Formula, Symmetry, Case, Theory, Remark, Result
H_i in a-Sn-Zn-O (Sn:Zn = 1:1), -, -, r2SCAN meta-GGA, "a learned potential made the glass; the activation energy is too high, to judge by measurements on In-Ga-Zn oxides", standard deviation over samples of the long-range migration barrier from the deepest site (charge +1) 0.11 eV
the aqueous cleavage of the Si-Cl bond of Si(SiH3)3-Cl (a cluster model of silicon after a halogen's etch) by HF2⁻, -, "1 further explicit water, etchant at 1 mol/L, associative path", B3LYP-D4/C-PCM, this method missed its lab check; with so few waters the barrier may be far off, Gibbs energy rise at 25 °C (between the two points that set ωB97M-V's barrier) 30.9 kJ/mol
α-cristobalite SiO2(101) with 4.9 single silanols per nm², -, "reaction O-SiMe(OMe)2* + H2O → O-SiMe(OH)(OMe)* + MeOH (co-reactant's ligand exchange; following O-H* + SiMe(OMe)3 → O-SiMe(OMe)2* + MeOH; the grafted Si is bonded to one O of the surface), 1.63 nm² cell", HSE06-D3(BJ)//r2SCAN+rVV10 with a ωB97M-V cluster correction, r2SCAN+rVV10 missed its lab check on barriers; a higher saddle may lie on the way, activation barrier (from the adsorbed state) 1.39 eV; transition-state energy (relative to the separated reactants) 0.69 eV; reverse barrier (from the adsorbed products) 1.37 eV
perovskite-type SrZrO3 co-doped on the Zr sublattice with 1 Zn and 2 Ta per 8 formula units, -, "lowest-energy configuration found, zero stress, space group P-1, pseudocubic axes with a ≤ b ≤ c", PBEsol on r2SCAN+rVV10 geometries, not checked against measurements, mean Born effective charge of O along a -2.78 e; mean Born effective charge of O along b -2.76 e; mean Born effective charge of O along c -2.77 e
monoclinic zirconium dioxide, P21/c, "Y_Zr-F_O pair, charge +1, spin 1/2, on the O site with 3 Zr at a mean 2.09 Å, about C1 symmetry, nucleus: F with 2 Zr at 2.13 to 2.29 Å and 1 Y at 2.23 Å, part of the defect, 2.82 Å from the atom with the most spin", HSE06 hybrid DFT, -, net spin on the atom (in its Voronoi cell) 0.002 electrons; net p spin on the atom (in its PAW sphere) 0.002 electrons
Ge3≡Ge• dangling bond near the GeO2/Ge(001) interface, -, "1.5 Å into the Ge from interface 2, total charge 0, reaction: Ge• + NH3 → Ge-NH2 + H", r2SCAN + transition-state theory with a kT/h prefactor, "one path at one site in one model; the bonds that change differ from those named; the released atom ends up bonded, not free; an end point may not be fully relaxed; may include a change elsewhere in the stack; not checked against measurements", log10 of the zero-point-corrected reverse rate per second (at 125 °C) 0.3; log10 of the zero-point-corrected reverse rate per second (at 400 °C) 5.7
non-crystalline In–Ga–Zn oxide with [In]:[Ga]:[Zn] = 5:1:6, -, hydroxyl's O at interstitial H (charge -1; with two electrons trapped on metals), HSE06 ΔSCF on r2SCAN geometries, a learned potential made the glass; most sites may ionize in a larger cell; some sites aren't minima in HSE06; most sites include a lasting rearrangement of the glass; most sites are probably less stable than at charge +1, scatter (1σ) of the core-level O 1s binding-energy shift (over 31 sites) 0.55 eV
a shorted capacitor of tetragonal (P4mm) BaTiO3 (001) between Fe(001) electrodes, -, "16 cation planes thick, ending in TiO2 below and BaO above, bcc Fe strained to fit the film, abrupt single-domain model", r2SCAN+rVV10, not checked against measurements, lower principal strain of the electrode to fit the film (positive if tensile) -1.9 %; higher principal strain of the electrode to fit the film (positive if tensile) -1.9 %
amorphous InGaZnO4 with 6.9 OH per nm², -, "band of the torsion of OH bonded to Sn (one mode per cell) at the reacting site after the step O-SnMe3* + H2O → O-SnMe2(OH)* + CH4 (earlier: SnMe4 binds at O-H and loses Me as CH4), 1.2 nm² cell", rev-vdW-DF2, "not checked against measurements; one small patch, and a learned potential made the glass; the product may have lower forms; less sure, as it couples to atoms that were held", "infrared intensity (per cell, field normal to the surface) 6.2 km/mol"
clean (110) surface of molybdenum, -, "C atom (bonded to 2 H, N and C; one of 2 alike) of intact adsorbed SiH3(NEt2), areal coverage of 0.89 per square nanometer", r2SCAN ΔSCF on r2SCAN+rVV10 geometries, "not checked against measurements; at best metastable, as a reacted form is lower", "core-level C 1s binding-energy shift (relative to C bonded to 2 H, N and C in gaseous SiH3(NEt2), after adding the adsorbate-free surface's work function) -1.22 eV; initial-state part of the C 1s shift (relative to C bonded to 2 H, N and C in gaseous SiH3(NEt2), after adding the adsorbate-free surface's work function) 1.11 eV; final-state (screening) part of the C 1s shift (relative to C bonded to 2 H, N and C in gaseous SiH3(NEt2), after adding the adsorbate-free surface's work function) -2.33 eV"
"GaN(0001) partially Cl-terminated, 3 Cl to every 4 top-layer Ga", -, "one impact of a neutral 5 eV H atom, normally incident, aim offset 0.1 Å from the highest Ga atom, line passing Cl (1.8 Å above the top) at 1.78 Å and Cl (1.8 Å above the top) at 1.85 Å, slab 0 K, depth origin at the host's highest atom, increasing downward, negative above", r2SCAN molecular dynamics, "one trajectory, not a mean", kinetic energy of the slab (at 11.8 fs) 0.15 eV; kinetic energy of the slab (at 14.4 fs) 0.36 eV; kinetic energy of the slab (at 18.7 fs) 0.37 eV; kinetic energy of the slab (at 20.9 fs) 0.36 eV; kinetic energy of the slab (at 23 fs) 0.35 eV; kinetic energy of the slab (at 27.2 fs) 0.32 eV
amorphous Ga-Zn oxide (Ga:Zn = 1:1), -, "O atom (bonded to 1 Ga and 2 Zn; 3.58 Å from the defect) at an O vacancy (charge +2; the missing O was bonded to 2 Ga and 2 Zn; nearest metals Ga at 1.9 Å, Zn at 2.2 Å, Zn at 2.3 Å, Ga at 3.3 Å and Zn at 3.6 Å)", r2SCAN meta-GGA, "not checked against measurements; a learned potential made the glass; includes a lasting rearrangement of the glass; without the cell's charged background, about 0.2 eV higher per unit of positive charge; with the core hole its sign may differ", initial-state O 1s binding-energy shift (relative to its element's mean in the defect-free film) -0.30 eV; initial-state O 1s binding-energy shift (relative to the same atom without the defect) -0.29 eV
gas-phase dissociation LaCp2Br⁺ → LaCp2 + Br⁺, -, -, ωB97M-V//ωB97X-D3(BJ), not checked against measurements, dissociation energy at 0 K 8.46 eV
"bare, unpassivated (110) GaAs", -, "surface As atom (bonded to 3 Ga, and to Si of the adsorbate; 0.4 Å below the adsorbate-free surface's top heavy atom) beside reacted SiH2I2 (split into H2ISi (on As) and I (on Ga)), areal coverage of 0.74 per square nanometer", r2SCAN on r2SCAN+rVV10 geometries, other products may be lower, "Bader charge of As (ground state) -0.85 e; Bader charge of As (with the core hole, counting its charge) -0.95 e"
aqueous-phase scission of the silicon–oxygen bond in Si(OSiH3)(OH)2-OSiH3 (a molecular model for SiO2) by the F⁻ ion, -, "associative path, 1 extra explicit water, 1 M etchant", ωB97M-V/C-PCM//B3LYP-D4, this method missed its lab check; the change with temperature is unreliable; with so few waters the barrier may be far off, "log10 of the Eyring rate per bond in s⁻¹ (80 °C, 1 mol/L of etchant) 5.7"
bare α-Al2O3(1-102), -, "ordered monolayer of the phosphonic acid C18H39O3P (R-PO(OH)2 → RPO3H* + H*, R = octadecyl, H* on a surface anion)", rev-vdW-DF2, "this kind of calculation missed its lab check; at one density or more, protons moved, so the layer isn't quite the equation's product", packing density with the lowest energy per molecule (out of 2.74 and 4.11) 4.11 molecules/nm²
homogeneous gas-phase protolytic reaction between Al(C2H5)(CH3O)2 and CH3OH producing Al(CH3O)3 and C2H6, -, -, PW6B95-D3(BJ)//ωB97X-D3(BJ), the same calculation in ωB97M-V missed its lab check on activation energies, "activation enthalpy at 298 K (from separated reactants, singlet path) -11.9 kJ/mol"
WC-type tantalum nitride, -, "vacancy-mediated Cr diffusion on the Ta sublattice, path: the lowest for long-range travel within one plane", DFT (PBEsol), not checked against measurements, migration barrier 3.34 eV; migration volume (positive if pressure raises the barrier) 3.2 Å³; slope of the migration barrier with tensile biaxial strain in the (001) plane -143 meV/%; slope of the migration barrier with tensile strain under uniaxial stress along [100] (minimum over orientations) -113 meV/%; slope of the migration barrier with tensile strain under uniaxial stress along [100] (maximum over orientations) 74 meV/%
In2O3 in the amorphous state, -, "O atom (of a hydroxyl; neighbours In at 2.17 Å (which has 4 O), In at 2.19 Å (6 O); H at 0.975 Å; 0.97 Å from the defect) at interstitial H (charge -1; as a hydroxyl; nearest metals In at 2.5 Å, In at 2.6 Å, In at 2.7 Å, In at 2.9 Å and In at 3.0 Å)", r2SCAN meta-GGA, "not checked against measurements; a learned potential made the glass; it may ionize in a larger cell; metals trap two of the electrons, and in HSE06 such forms are almost never as stable as charge +1; without the cell's charged background, about 0.2 eV higher per unit of positive charge; with the core hole its sign may differ", initial-state O 1s binding-energy shift (relative to its element's mean in the defect-free film) 0.70 eV; initial-state O 1s binding-energy shift (relative to the same atom without the defect) 1.47 eV
trimolybdenum silicide, Pm-3n, interstitial vanadium, r2SCAN meta-GGA, not checked against measurements, solution energy (against bulk V) 6.32 eV
amorphous In-Ga oxide (In:Ga = 1:5), -, "In atom (bonded to 5 O at 2.08 to 2.27 Å), defect-free, quenched sample 6", r2SCAN meta-GGA, "such values missed their lab check, which had only other elements; a learned potential made the glass", quadrupole coupling C_Q of ¹¹⁵In -110 MHz; field-gradient asymmetry η 0.86
homogeneous gas-phase protolytic reaction between Mo(OH)2Cl3 and H2O producing Mo(OH)3Cl2 and HCl, -, -, ωB97X-D3(BJ), -, Mo-Cl distance (reacting bond in the first reactant) 2.38 Å; Mo-Cl Mayer bond order (reacting bond in the first reactant) 0.91; Hirshfeld charge on the Mo in the first reactant 0.81 e; H-O distance (reacting bond in the second reactant) 0.96 Å; H-O Mayer bond order (reacting bond in the second reactant) 1.00
amorphous In-Ga mixed oxide with a molar In-to-Ga ratio of 1:2, -, "O atom (bonded to 3 Ga; 2.98 Å from the defect) at interstitial H (charge +1; as a hydroxyl; nearest metals Ga at 2.5 Å, Ga at 2.6 Å, Ga at 2.8 Å, Ga at 2.9 Å and In at 3.1 Å)", r2SCAN meta-GGA, "not checked against measurements; a learned potential made the glass; includes a lasting rearrangement of the glass; without the cell's charged background, about 0.2 eV higher per unit of positive charge; with the core hole its sign may differ", initial-state O 1s binding-energy shift (relative to its element's mean in the defect-free film) 0.12 eV; initial-state O 1s binding-energy shift (relative to the same atom without the defect) 0.02 eV
otherwise H-covered InN(0001), -, "reaction GaCH3(g) + NH2* → NH(GaH(CH3))* (insertion in a surface bond) at a surface In atom, H on three top atoms in four, a neighbouring In bears H, 1.30 nm² cell", r2SCAN+rVV10, not checked against measurements; its electronic state is in doubt; the path was followed in a higher electronic state; the surface has already gained unpaired spins; the surface rearranged as it relaxed, activation barrier (from the adsorbed state) 1.58 eV
non-crystalline In–Ga–Zn oxide with [In]:[Ga]:[Zn] = 1:1:4, -, "O atom (neighbours Ga at 1.96 Å (which has 4 O), Zn at 1.97 Å (4 O), Zn at 2.14 Å (4 O), Zn at 2.14 Å (4 O); 1.78 Å from the defect) at an O vacancy (charge +2; the missing O was bonded to 1 Ga and 3 Zn; nearest metals Ga at 1.8 Å, Zn at 2.0 Å, Zn at 2.3 Å, Zn at 2.5 Å and Ga at 2.9 Å)", r2SCAN ΔSCF, "not checked against measurements; a learned potential made the glass; without the cell's charged background, about 0.2 eV higher per unit of positive charge", core-level O 1s binding-energy shift (relative to its element's mean in the defect-free film) 0.63 eV
oxygen vacancy with incorporated sulfur near the interface between amorphous HfO2 and the amorphous In2O3 beneath it, -, "5.4 Å deep in a-HfO2, measured from interface 1", r2SCAN meta-GGA, one site in one model; shallow levels aren't counted; the defect moves or rebonds away from this site; includes a wider rearrangement of the stack; a more oxidized form may be more stable; its depth differs with its charge, stable charge across the gap of amorphous In2O3 6 e
aluminum arsenide, F-43m, "interstitial Cu at the core of the 90° Shockley partial dislocation with Al core atoms, Burgers vector 1/6⟨112⟩, line along ⟨110⟩, glide plane (111), core structure: glide set, with the double-period reconstruction, one defect per 16.1 Å of line", r2SCAN meta-GGA, -, "distance from Cu to its nearest atom (in the bulk, charge +1) 2.49 Å; Löwdin charge of Cu (in the bulk, charge +1) 0.83 e"
a Si dangling bond (backed by three Si) with P in place of the Si near the interface of nitrided SiO2 on Si(001), -, 1.4 Å into the Si from interface 1, HISS, one site in one model; not checked against measurements, passivation reaction energy (negative if exothermic) exchanging atoms with black P and Si (Fermi level at mid-gap of Si) -1.51 eV
(0001) face of bare cobalt, -, "ordered monolayer of the thiol C12H10S (R-SH → RS* + ½ H2, R = biphenyl-4-yl), molecules packed at 4.76 per nm², 2 to a cell", BEEF-vdW on rev-vdW-DF2 geometries, this kind of calculation missed its lab check; such changes were mostly too negative, change in work function on coating -1.64 eV
(111) surface of nickel carrying 4.8 Cl per nm² on the terrace, -, "etch step *NiCl + *Cl → NiCl2(g) (the Ni is an adatom, and takes Cl from the terrace), 0.83 nm² surface cell", r2SCAN+rVV10, not checked against measurements; the open-shell product is less sure, desorption energy of the gaseous product 2.82 eV; desorption energy of the gaseous product (from its lowest adsorbed form found) 3.09 eV
carbon, Fd-3m, "C_i-Al_C pair, charge -2, spin 1/2, about Cs symmetry, nucleus: C with 4 C at 1.50 to 1.56 Å, 2.17 Å from the atom with the most spin, mean of 2 alike", HSE06 hybrid DFT, -, principal ¹³C hyperfine value (smallest in size) 39.7 MHz; principal ¹³C hyperfine value (middle in size) 40.4 MHz; principal ¹³C hyperfine value (largest in size) 50.5 MHz; core-polarization part of the isotropic ¹³C hyperfine coupling -2.07 MHz
pristine (110) face of RuO2, -, "ordered monolayer of the thiol C4H10S (R-SH → RS* + H*, R = butyl, H* on a surface anion), molecules packed at 5.1 per nm², 2 to a cell", r2SCAN+rVV10 on rev-vdW-DF2 geometries, "not checked against measurements; r2SCAN+rVV10's magnetism here may be an artefact; without spin, though the layer may be magnetic", "reaction energy per molecule (from the uncoated surface and the gas, negative if favourable) -2.30 eV"